First-principles data

Within HISS, a (11$\bar{2}$0) slab of LiBaP (lithium barium phosphide) (#187) (8.7 Å thick film) is found to have a conduction band minimum below the vacuum level of 1.7 eV.